adsorbed Ti(C6H6)2 on the Si-terminated (111) surface of C54-phase TiSi2 at a preadsorbed Si coverage of 8.8 atoms nm⁻², 1.82 nm² cell / rev-vdW-DF2 (remark: the search may have missed a lower arrangement of the layer) / d(Ti_ads–Si_surf), shortest: 2.74 angstrom / maximum Ti-C bond length within the adsorbate: 2.41 angstrom / longest C-C bond length in the adsorbate: 1.43 angstrom